Calculated properties

Within GGA-PBEsol, the band of the bend of SiH bonded to two Cl and Ge (the lower in wavenumber of 2 such; one mode per cell) at the reacting site after the step SiH2Cl2(g) → SiHCl2* + H* (at the two atoms of one dimer (bare Si and bare Ge)) on clean Si(001)-2×1 (2.4 nm² cell) (remark: not checked against measurements; the product may have lower forms; rough, from few k-points) is found to have an infrared intensity (per cell, summed over both in-plane directions) of 99 km/mol.
An ordered monolayer of the carboxylic acid C19H38O2 (R-COOH → RCOO* + ½ H2, R = octadecyl) on pristine Au(111) was studied in BEEF-vdW on rev-vdW-DF2 geometries (remark: this kind of calculation missed its lab check; without the herringbone reconstruction), where its packing density with the lowest energy per molecule (out of 3.92, 4.58 and 5.49) equals 4.58 molecules/nm².
H at an interstitial site (H_i) in Cu2O (Pn-3m, #224) was studied in HSE, where its zero phonon line (hole capture at charge -1) equals 1.59 eV, its relaxation energy (hole capture at charge -1) equals 0.37 eV, its mean phonon energy (hole capture at charge -1) equals 34 meV, its classical barrier to nonradiative capture (hole capture at charge -1) equals 1.00 eV, its emission peak if radiative (hole capture at charge -1) equals 1.22 eV and its emission width at 300 K (hole capture at charge -1) equals 0.35 eV.
Within rev-vdW-DF2, PtF5 on Pt(111) (remark: this method missed its lab check on binding energies) is found to have a harmonic free energy of adsorption at 10 Pa (200 °C) of -2.15 eV, a harmonic free energy of adsorption at 10 Pa (300 °C) of -1.87 eV and a harmonic free energy of adsorption at 10 Pa (400 °C) of -1.59 eV.
Within r2SCAN-D4//ωB97X-D3(BJ), the gas-phase abstraction ZnCl2 + SiCl3 → ZnCl + SiCl4 is found to have a reaction enthalpy at 298 K of -21.7 kJ/mol.
An inhibitor layer of trichloro(propyl)silane (bound by Si(nPr)Cl3 → SiC3H7Cl2* + Cl*) on bare Cu(111) surface (surface cell area 1.48 nm²) was studied in optB88-vdW//r2SCAN+rVV10 (remark: r2SCAN+rVV10 missed its lab check on layers' densities and losses), where its reaction energy per added molecule (from 0 to 0.7 per nm²) equals -1.06 eV, its reaction energy per added molecule (from 0.7 to 1.3 per nm²) equals -1.26 eV, its reaction energy per added molecule (from 1.3 to 2 per nm²) equals -1.27 eV and its reaction energy per added molecule (from 2 to 2.7 per nm²) equals -0.12 eV.
Within r2SCAN+rVV10//rev-vdW-DF2, epsilon-Cu15Si4 is found to have a harmonic enthalpy of formation at 298 K of -0.090 eV/atom.
the reaction MoCp(CO)(NO)* → MoCp(NO)* + CO* on Mo(110) was studied in RPBE//rev-vdW-DF2 (remark: this method puts whole depositions too far uphill), where its reaction energy (each species adsorbed separately) equals 0.71 eV.
gaseous WOCl3⁻ (triplet, anion of: trichlorooxotungsten) was studied in ωB97M-V//ωB97X-D3(BJ) (remark: the singlet is spin-contaminated, so the true gap is probably about twice this), where its electronic energy of the singlet relative to the triplet equals 0.28 eV.
gaseous P(tBu)Cl2 (name: (tert-butyl)dichlorophosphine) was studied in ωB97M-V//ωB97X-D3(BJ) (remark: not checked against measurements), where its adiabatic ionization energy equals 8.69 eV, its adiabatic electron affinity equals 0.72 eV and its anion vertical detachment energy equals 2.67 eV.
The reaction Ga(CH3)2* → GaCH3* + CH3(g) (desorption of a radical) at a surface P atom on otherwise unpassivated InP(110) surface (1.47 nm² supercell) was studied in HSE06-D3(BJ)//r2SCAN+rVV10 (remark: not checked against measurements; includes a rearrangement of the surface), where its desorption energy equals 3.05 eV.
Within r2SCAN-D4/SMD//B3LYP-D4, the aqueous cleavage of the Si-N bond of Si(OSiH3)(NH2)2-NHSiH3 (a cluster model of silicon oxynitride) by OH⁻ (3 further explicit waters, etchant at 1 mol/L, associative path) (remark: this method missed its lab check; ωB97M-V's Si-N barriers are far below those from measured etch rates) is found to have a Gibbs energy barrier at 25 °C (largest rise from the reactants or any minimum reached first) of 53.9 kJ/mol and a log10 of the Eyring rate per bond in s⁻¹ (25 °C, 1 mol/L of etchant) of 3.4.
an interstitial C defect in the near-interface region of a SiO2/4H-SiC(1-100) stack (defect bonded to 1 O and 1 Si at q = +2 and to 1 O and 2 Si at q = -2, located in amorphous SiO2 5.7 Å from interface 1) was studied in TASK (remark: one site in one model; one charge is only metastable; includes a wider rearrangement of the stack; the defect moves or rebonds away from this site; the same calculation in HSE06 missed its lab check), where its transition level above valence band of 4H-SiC (-1/-2) equals 3.95 eV.
the reaction SiCl2N(CH3)2* → N(CH3)2* + SiCl2* on Si-terminated NiSi2(111) was studied in r2SCAN+rVV10//rev-vdW-DF2 (remark: not checked against measurements), where its reaction energy (each species adsorbed separately) equals 0.23 eV.
Within HSE06 on r2SCAN geometries, a Ga atom (neighbours O at 1.79, 1.83 and 1.87 Å; nearest metal Ga at 2.73 Å; 1.84 Å from the defect) with the most spin in its sphere at an O vacancy (charge +1; the missing O was bonded to 2 In and 2 Ga; nearest metals Ga at 1.8 Å, Ga at 1.9 Å, In at 2.2 Å, In at 2.4 Å and Ga at 3.5 Å) in amorphous 3:2:1 indium-gallium-zinc oxide (remark: not checked against measurements; a learned potential made the glass; this method's Ga and In couplings were 30 to 70% too small in two measured radicals; the isotropic part lacks core polarization; this form is never the stable one in HSE06) is found to have an isotropic ⁶⁹Ga hyperfine coupling of 770 MHz, a principal ⁶⁹Ga hyperfine value (smallest in size) of 708 MHz, a principal ⁶⁹Ga hyperfine value (middle in size) of 715 MHz and a principal ⁶⁹Ga hyperfine value (largest in size) of 886 MHz.
an isolated pair of neutral He and Y atoms (lowest electronic state found) was studied in scalar-relativistic r2SCAN, where its energy of the next electron configuration found above the lowest (2.2 Å apart) equals 0.30 eV, its energy of the next electron configuration found above the lowest (2.4 Å apart) equals 0.24 eV, its energy of the next electron configuration found above the lowest (2.6 Å apart) equals 0.19 eV, its energy of the next electron configuration found above the lowest (2.8 Å apart) equals 0.15 eV, its energy of the next electron configuration found above the lowest (3 Å apart) equals 0.11 eV and its energy of the next electron configuration found above the lowest (3.25 Å apart) equals 0.06 eV.
S adsorbed on clean Ni(111), coverage 1.6 nm⁻² (0.62 nm² supercell) was studied in r2SCAN+rVV10 (remark: from a provisional projection; its electronic state is in doubt), where its mean S-Ni ICOHP (added S bonded to 3 Ni, in an fcc hollow) equals -2.81 eV and its mean S-Ni bond order ICOBI (added S bonded to 3 Ni, in an fcc hollow) equals 0.45.
Within HISS, a Hf interstitial (Hf_i) in monoclinic HfO2 (P2_1/c, #14) (N↑ − N↓ equivalent to 1 μB at q = +3 and 0 μB at q = +2) (remark: such values missed their lab check) is found to have a vertical emission energy if radiative (electron capture at charge +3) of 1.07 eV and a vertical photoionization energy (electron release from charge +2) of 2.81 eV.
Within r²SCAN, an In atom (bonded to 6 O; 3.77 Å from the defect) at an O vacancy holding one H (charge +1; as H on metal; the missing O was bonded to 2 Ga and 1 Zn; nearest metals Ga at 1.8 Å, Ga at 2.0 Å, Zn at 2.7 Å, Zn at 2.9 Å and Zn at 3.2 Å) in amorphous InGaZnO4 (cooled at 3 K/ps) (remark: such values missed their lab check, which had only other elements; a learned potential made the glass) is found to have a quadrupole coupling C_Q of ¹¹⁵In of -200 MHz and a field-gradient asymmetry η of 0.67.
A Zn atom (bonded to 4 O; 3.69 Å from the defect) at interstitial H (charge -1; as a hydroxyl; nearest metals Ga at 2.4 Å, In at 2.7 Å, In at 2.8 Å, Zn at 3.0 Å and In at 3.0 Å) in amorphous In-Ga-Zn oxide (In:Ga:Zn = 1:1:2) was studied in LAK on r2SCAN geometries (remark: such values missed their lab check; a learned potential made the glass; it may ionize in a larger cell; metals trap two of the electrons, and in HSE06 such forms are almost never as stable as charge +1; includes a lasting rearrangement of the glass), where its quadrupole coupling C_Q of ⁶⁷Zn equals 22.2 MHz.
Within LAK on r2SCAN geometries, an O atom (bonded to 2 In and 2 Ga at 1.88 to 2.19 Å) in amorphous indium-gallium oxide (3:1 In:Ga) (sample 4, generated by quenching, no defect introduced) (remark: such values missed their lab check; a learned potential made the glass) is found to have a quadrupole coupling C_Q of ¹⁷O of -2.61 MHz.
Within ωB97M-V//r2SCAN+rVV10, the reaction O-H* + AlMe2Cl → O-AlMeCl* + CH4 (first ligand exchange) on amorphous Ta2O5 with 4.7 OH groups per square nanometer (1.27 nm² supercell) (remark: not checked against measurements; one patch of a glass that a learned potential made; other bonds change too) is found to have an adsorption energy before reaction (negative if bound) of -2.26 eV.
the reaction in which peracetic acid oxidizes the Si–Ge bond of the SiGe model cluster Si(GeH3)3–GeH3 in water (one-step oxidation, [etchant] = 1 M, 3 extra explicit H2O) was studied in LC-ωPBE-D3(BJ)/SMD//B3LYP-D4 (remark: this method missed its lab check; the change with temperature is unreliable; ωB97M-V's barriers for Ge and SiGe are far above those from measured etch rates), where its log10 of the Eyring rate per bond in s⁻¹ (80 °C, 1 mol/L of etchant) equals -11.2.
Within r²SCAN, interstitial H next to interstitial O in α-Al2O3 (R-3c) (charge +1, C1 symmetry, atom: the defect's H, with 1 O as neighbours) is found to have a single-atom (Einstein) wavenumber (stiffest axis, with all other atoms held) of 2116 cm-1, a single-atom (Einstein) wavenumber (middle axis, with all other atoms held) of 1559 cm-1 and a single-atom (Einstein) wavenumber (softest axis, with all other atoms held) of 1175 cm-1.